First-principles data

- Nb2CN (11-20) surface in R-3m, 4.7 Å thick layer: DFT (PBEsol) computed band gap 0.0 eV